We ran GGA-PBEsol on GaB4P5 (R3m, no. 160) and found that its volume is 13.0 Å³/atom.
When Rh3In (P63/mmc, no. 194) is calculated with HSE, the volume is 14.9 Å³/atom.
We ran r2SCAN+D3(BJ) on TeF6 (Im-3m, no. 229) (at 8 GPa) and found that its volume is 14.0 Å³/atom.
When SnZrCl6 (R-3, no. 148) (+1.6% uniaxial strain along [0001]) is calculated with GGA-PBEsol, the volume is 27.4 Å³/atom.
When CsLiTeCl6 (P312, no. 149) is calculated with DFT-LDA, the volume is 30.1 Å³/atom.
When TaNb (P21/m, no. 11) is calculated with HSE, the volume is 18.0 Å³/atom.
When ScIn2S4Br (C2/m, no. 12) is calculated with PET-MAD-S 1.6 (machine-learned potential), the volume is 22.8 Å³/atom.
When CsKRb2Li4Te4 (I4mm) is calculated with GGA-PBEsol, the volume is 31.5 Å³/atom.